Calculations on an isolated sheet of HfSnS<sub>2</sub>Se<sub>2</sub> with HSE06 (remark: doubtful) yield an electron affinity of 6.1 eV.
Calculations on an isolated sheet of GeTe (germanium monotelluride) with PBE yield an electron affinity of 4.4 eV.
With PBE, we obtain for a sheet of FePS4 an electron affinity of 4.9 eV.
With PBEsol, we obtain for an isolated sheet of GeSe (germanium monoselenide) (in-plane strain: +1.5%, biaxial) an electron affinity of 3.5 eV.
Calculations on an isolated sheet of ZrS<sub>2</sub> (zirconium(IV) sulfide) (lattice fixed to that of ZrSe<sub>2</sub>) with HSE06 yield an electron affinity of 4.9 eV.
Calculations on an isolated sheet of BiSbSeTe<sub>2</sub> (uniaxial strain of +3% parallel to the shortest primitive vector, no Poisson relaxation) with PBEsol yield an electron affinity of 4.7 eV.
With HSE06@PBE, we obtain for a sheet of WMoSe4 (-1.6% biaxial strain in its plane) an electron affinity of 3.3 eV.
With LDA, we obtain for an isolated sheet of In<sub>2</sub>SeS (in-plane strain: +1.2%, biaxial) (remark: doubtful) an electron affinity of 4.8 eV.
Calculations on an isolated sheet of BiOI (bismuthyl iodide) (uniaxial strain ε<sub>xx</sub> = +2%, x ∥ shortest lattice vector) with LDA yield an electron affinity of 5.0 eV.
With PBE+D2, we obtain for an isolated sheet of GeSb<sub>2</sub>SeTe<sub>3</sub> (remark: doubtful) an electron affinity of 3.9 eV.
With r2SCAN, we obtain for a sheet of WMoS3Se (remark: doubtful) an electron affinity of 4.4 eV.
With HSE06@PBE, we obtain for an isolated sheet of InI (indium monoiodide) an electron affinity of 2.6 eV.
Calculations on an isolated sheet of Sb<sub>2</sub>SeTe<sub>2</sub> with LAK (remark: doubtful) yield an electron affinity of 3.9 eV.
Calculations on an isolated sheet of InS (indium(II) sulfide) with SCAN yield an electron affinity of 4.5 eV.
With HSE06, we obtain for an isolated sheet of BiSbSe<sub>3</sub> (in-plane strain: +1%, biaxial) (remark: doubtful) an electron affinity of 4.9 eV.
With PBE, we obtain for an isolated sheet of MoSTe (remark: doubtful) an electron affinity of 3.4 eV.
Calculations on an isolated sheet of WTe<sub>2</sub> (tungsten telluride) with PBE yield an electron affinity of 3.6 eV.
With PBEsol, we obtain for an isolated sheet of Bi<sub>2</sub>Sc<sub>2</sub>SeS<sub>3</sub>Te<sub>2</sub> (remark: doubtful) an electron affinity of 5.3 eV.
With LDA, we obtain for an isolated sheet of SnGeTe<sub>2</sub> an electron affinity of 4.0 eV.
Calculations on an isolated sheet of Ge<sub>2</sub>Sb<sub>2</sub>S<sub>5</sub> with PBE yield an electron affinity of 4.9 eV.
With WC, we obtain for an isolated sheet of CdSeMoO<sub>6</sub> (in-plane strain: +1.5%, biaxial) an electron affinity of 5.5 eV.
With PBE0@PBE, we obtain for an isolated sheet of BO<sub>2</sub>N (+1% in-plane uniaxial strain perpendicular to the shortest lattice vector, other dimensions fixed) (remark: doubtful) an electron affinity of 5.8 eV.
With rSCAN, we obtain for an isolated sheet of CdO (cadmium(II) oxide) (remark: doubtful) an electron affinity of 4.0 eV.
With PBE, we obtain for a sheet of KI (on the lattice of TlI) an electron affinity of 1.6 eV.